First-principles data

With LAK on r²SCAN geometries, we obtain for an O atom (bonded to 2 In and 2 Zn; 3.53 Å from the defect) at an O vacancy (charge 0; the missing O was bonded to 2 In, 1 Ga and 1 Zn; nearest metals Ga at 1.6 Å, Zn at 1.7 Å, In at 2.5 Å, In at 3.2 Å and Ga at 3.8 Å) in reduced-density amorphous InGaZnO4 (ρ = 5.24 g cm⁻³) (remark: such values missed their lab check; a learned potential made the glass) an electric quadrupole coupling constant C_Q of the O-17 nucleus of 1.08 MHz.
With r²SCAN+rVV10, we obtain for the etch step (*O)2SiF2 + SF4(g) → (*O)SiF3 + *OSF3 (SF4 breaking the Si-O back bond) on α-quartz SiO2(0001) with 9.7 geminal silanols per nm² (1.44 nm² cell) a slab valence band maximum (VBM) including surface states, relative to vacuum, before reaction of -8.17 eV, a LUMO level of the slab before the etch step (E_vac = 0) of -1.95 eV and an outward dipole moment of the cell with the products adsorbed, relative to the unreacted surface of -0.04 e Å.